Crystal  Case  Functional  Remark  Shortest Cl–Zn_surf bond distance [Å]  Longest Cl–Zn bond length to the surface [Å]  Vertical distance above the highest heavy atom of the adsorbate-free surface [Å]
fluorinated wurtzite ZnO(0001), with 5.6 bridging F per nm²  Cl atom (bonded to 3 Zn of the surface) of reacted SiMe3Cl (split into C3H9FSi (with F from the slab, with no bond to the surface) and Cl (on Zn)), surface concentration Γ = 0.92 nm⁻²  r2SCAN+rVV10  the slab has an unscreened polarization field; other products may be lower  2.51  2.54  0.6